First-principles data

beta-SiC, Cr replacing C | DFT-HSE06 | distance from the Cr atom to its nearest neighbour, C (charge +3): 2.11 Å | displacement of the Cr atom from the lattice site (charge +3): 1.39 Å | distance from the Cr atom to its nearest neighbour, C (charge +2): 2.02 Å | displacement of the Cr atom from the lattice site (charge +2): 1.51 Å | distance from the Cr atom to its nearest neighbour, C (charge +1): 2.13 Å | displacement of the Cr atom from the lattice site (charge +1): 1.36 Å